First-principles data

We ran r2SCAN+rVV10 on the etch reaction SrF2(s) + PEt3(g) → SrF2(PEt3)(g) of SrF2 (bulk) (Fm-3m) and found that its overall energy of reaction per atom etched is 3.78 eV.

When the etch reaction AlF3(s) + 2 PEt3(g) → AlF3(PEt3)2(g) of bulk AlF3 (R-3c) is calculated with r2SCAN+rVV10, the overall energy of reaction per atom etched is 0.96 eV.

We ran r2SCAN+rVV10 on the reaction Sn* + 4 F* + 3 HCOOH(g) → Sn vacancy + SnF(HCOO)3(g) + 3 HF(g) at a top Sn atom (originally bonded to 6 F) on (001) SnF4 (1.65 nm² cell) (remark: this method missed its lab check on which materials etch) and found that its overall energy of reaction per atom etched is 3.94 eV.

When the etch reaction CuCl(s) + dmpe(g) → CuCl(dmpe)(g) (dmpe = 1,2-bis(dimethylphosphino)ethane) of CuCl (bulk) (F-43m) is calculated with HSE06-D3(BJ)//r2SCAN+rVV10 (remark: only r2SCAN+rVV10 has a lab check's verdict), the overall energy of reaction per atom etched is -0.11 eV.